Computed values

With DFT-PBEsol, we obtain for β-PbO2 in P42/mnm (+2% biaxial strain in the (001) plane) an energy relative to the unstrained cell of 4.602 meV/atom and a mean in-plane stress, positive in tension of 2.828 GPa.
Calculations on alpha-PbO2-type GeO₂ ((010) in-plane biaxial strain of -2%) with DFT-PBEsol yield an energy relative to the unstrained cell of 11.05 meV/atom and a mean in-plane stress, positive in tension of -9.349 GPa.
With DFT-PBEsol, we obtain for Hg3SSe2 in P3m1 (-2% uniaxial strain along [0001]) an energy relative to the unstrained cell of 2.141 meV/atom and a uniaxial stress, positive in tension of -1.208 GPa.
With SevenNet-l3i5 (machine-learned potential), we obtain for PdAu4Ag3 in I4/mmm (-1.2% biaxial strain in the (001) plane) an energy relative to the unstrained cell of 1.485 meV/atom and a mean in-plane stress, positive in tension of -1.159 GPa.